Simulation summary

compound; space group; theory; remark; migration barrier for O by vacancies along the easiest path, by HSE06 [eV]
ordered BaZr0.75Ti0.25O3; P4/mmm; HSE06 (on a learned potential's structures, which DFT didn't relax again where its forces were small, with any size correction from that potential's own relaxations, and in HSE06's lattice); here with no correction for the supercell's size; 0.54
Mg3NiO4; Pm-3m; HSE06 (on a learned potential's structures, which DFT didn't relax again where its forces were small, with any size correction from that potential's own relaxations, and in HSE06's lattice); here with no correction for the supercell's size; 2.36
ZrGeO4; I41/a; HSE06 (on a learned potential's structures, which DFT didn't relax again where its forces were small, with any size correction from that potential's own relaxations, and in HSE06's lattice); -; 1.32
TiSn2O6; P42/mnm; a search for hops corrected in HSE06 (with a learned potential, which alone relaxed some or all structures); here with no correction for the supercell's size; 1.36
Zn2VO4; Imma; HSE06 (on a learned potential's structures, which DFT didn't relax again where its forces were small, with any size correction from that potential's own relaxations, and in HSE06's lattice); -; 1.37
monoclinic double perovskite Sr2DyTaO6; -; HSE06 (on a learned potential's structures, which DFT didn't relax again where its forces were small, with any size correction from that potential's own relaxations, and in HSE06's lattice); here with no correction for the supercell's size; 1.07